DFT results

Calculations on holes in ScPS4 in P-1 with r2SCAN + spin-orbit coupling yield a Seebeck coefficient α for a doping density of 1e+18/cm³ at 900 K of 757 uV/K, a Seebeck coefficient α for a doping density of 1e+19/cm³ at 900 K of 559 uV/K, a Seebeck coefficient α for a doping density of 1e+20/cm³ at 900 K of 362 uV/K and a Seebeck coefficient α for a doping density of 1e+21/cm³ at 900 K of 175 uV/K.
Calculations on holes in AgZnF3 in Pm-3m with r2SCAN + spin-orbit coupling yield a Seebeck coefficient α for a doping density of 1e+18/cm³ at 600 K of 786 uV/K, a Seebeck coefficient α for a doping density of 1e+19/cm³ at 600 K of 588 uV/K, a Seebeck coefficient α for a doping density of 1e+20/cm³ at 600 K of 389 uV/K and a Seebeck coefficient α for a doping density of 1e+21/cm³ at 600 K of 192 uV/K.